Calculated properties

HgZnCd₄S₃Te₃ in Cm by PET-OMAD-S (machine-learned potential) => transverse speed of sound in a polycrystal 1.630 km/s, elastic Debye temperature 179.5 K
SnGa2O4 in Ama2, N substituting for O (site 1 of 3), 1 in 24 by r2SCAN+rVV10 => net spin moment of the cell 1 μB, largest spin moment on one atom 0.372 μB
Cu₄Te₂S in P2₁/m, Nᵢ[0] center, 28-site supercell, all Δμ = 0 relative to the elemental phases by HSE06 (remark: doubtful: it includes the strain energy of another functional's geometry) => defect formation energy 2.39 eV
Ni₂PtFe in P4/mmm, V_{Pt}[0] center, 32-site supercell, all Δμ = 0 relative to the elemental phases by r2SCAN+rVV10 (remark: doubtful: it includes the strain energy of another functional's geometry) => defect formation energy 2.79 eV